{"compound": "LaFe2C2", "space_group": "Fddd, #70", "method": "optB88-vdW", "remark": "doubtful: it includes the strain energy of another functional's geometry", "energy of formation [eV per atom]": -0.3}
{"compound": "SrLaAg2Ge2", "space_group": "P-3m1, #164", "system": "(11-20) slab, 4.5 Å film", "method": "HSE06", "remark": "doubtful: it includes the strain energy of another functional's geometry", "surface energy [J/m²]": 0.9}
{"compound": "RbKTlFeO4", "space_group": "I-4, #82", "method": "MACE-MPA-0+D3(BJ) (machine-learned potential)", "remark": "not the ground state", "energy of mixing from K2TlFeO4 and Rb2TlFeO4 in the I-4 structure [meV/atom]": 6.968}
{"compound": "HfZrTiS6", "system": "Cl_S center (next to 2 Hf and 1 Zr) in a sheet, 8.33% Cl", "method": "LDA+SOC", "remark": "doubtful", "work function [eV]": 5.6}
{"compound": "BaSrMgHgN", "space_group": "Pmmm, #47", "method": "BEEF-vdW", "density of states within about 0.4 eV of the Fermi level [states/eV per atom]": 0.645}
{"compound": "InBi2Se4", "space_group": "R-3m, #166", "method": "r2SCAN+D4+SOC", "density of states within about 0.2 eV of the Fermi level [states/eV per atom]": 0.596}
{"compound": "La4PdSn3", "space_group": "Pmm2, #25", "system": "neutral Sn_La center (next to 2 La, 2 Pd and 5 Sn), 32-atom cell", "method": "HSE06", "density of states within about 0.4 eV of the Fermi level [states/eV per atom]": 0.651}
{"compound": "Pd2AuZn", "space_group": "P4/mmm, #123", "system": "Hg_Au center, 1 in 8", "method": "r2SCAN+SOC", "substitution energy [eV]": -0.3}
{"compound": "Y2Ni4CuP3", "space_group": "P-4m2, #115", "system": "neutral Y_Cu center, 40-atom cell", "method": "r²SCAN", "mean outward shift of the defect site's first shell of neighbours [Å]": 0.157, "largest shift of a host atom [Å]": 0.157}
{"compound": "ZnIn2SnSb4", "space_group": "I-42m", "system": "(100) surface, 16.0 Å film", "method": "HSE06", "calculated smallest direct gap [eV]": 0.824}
{"compound": "MnFe4Co", "space_group": "P3m1, #156", "method": "MEAM (force field)", "bulk modulus [GPa]": 176}
{"compound": "MoPt2Si3", "space_group": "Pmc2_1, #26", "system": "Ni_Pt center (10-fold site), 1 in 8", "method": "PBEsol", "density of states within about 0.4 eV of the Fermi level [states/eV per atom]": 0.230}
{"compound": "CsVCl6", "space_group": "F-43m, #216", "system": "S_Cl center, 1 in 24", "method": "PBEsol", "net spin moment of the cell [μB]": 1, "largest spin moment on one atom [μB]": 0.242}
{"compound": "Si2Se", "space_group": "Cmcm", "system": "sheet, 3 layers", "method": "r²SCAN", "ionization potential [eV]": 4.8}
{"compound": "Ta3Nb2Fe", "space_group": "Cmmm", "system": "(100) surface, 9.0 Å film", "method": "HSEsol", "remark": "doubtful", "work function [eV]": 4.7}
{"compound": "ZnCdHg2Te4", "space_group": "P-42m", "method": "MACE-MPA-0 (machine-learned potential)", "transverse speed of sound in a polycrystal [km/s]": 1.499, "elastic Debye temperature [K]": 152.8}
{"compound": "FrNa2AsS4", "space_group": "I-42m, #121", "system": "(100) slab, 10.8 Å film", "method": "SCAN+rVV10", "calculated smallest direct gap [eV]": 2.408}
{"compound": "BiSbAs2", "space_group": "R3m, #160", "method": "optB86b-vdW", "density of states within about 0.4 eV of the Fermi level [states/eV per atom]": 0.196}
{"compound": "ZrPt4Pd", "space_group": "Cmcm, #63", "system": "(010) slab, 5.9 Å film", "method": "PBEsol", "work function [eV]": 4.8}
{"compound": "ordered In0.5Ga0.5SbSeTe2", "space_group": "Pm, #6", "method": "rev-vdW-DF2", "density [g/cm³]": 6.212, "mean distance to the nearest neighbour [Å]": 2.828, "lattice constant a [Å]": 7.368, "lattice constant b [Å]": 4.155, "lattice constant c [Å]": 19.47, "β of the conventional cell [°]": 100.3}
{"compound": "Li4UO5", "space_group": "I4/m, #87", "system": "(110) slab, 18.9 Å film", "method": "r2SCAN+SOC", "remark": "doubtful: it includes the strain energy of another functional's geometry", "surface energy [J/m²]": 0.6}
{"compound": "MgScNO", "space_group": "P4/mmm, #123", "system": "Cd_Sc center, 1 in 8", "method": "SCAN", "calculated widest gap near the Fermi level [eV]": 1.676, "calculated gap between filled and empty levels [eV]": 0.000}
{"compound": "Ti2NbZn", "space_group": "I4/mmm, #139", "system": "(100) slab, 7.9 Å film", "method": "r²SCAN", "density of states within about 0.2 eV of the Fermi level [states/eV per atom]": 1.261}
{"compound": "Hg6SeSTe4", "space_group": "Cm, #8", "method": "PET-MAD-S 1.6 (machine-learned potential)", "energy of formation [eV per atom]": -0.2}